- CH3O adsorbed on Ru(0001) precovered with 9.8 CO per nm², 1.02 nm² cell: rev-vdW-DF2 (remark: this method missed its lab check on clean surfaces) E_form (ref. CH4(g), H2O(g), H2(g)) 0.22 eV, change in adsorption energy relative to the clean surface (positive = weaker binding) -0.12 eV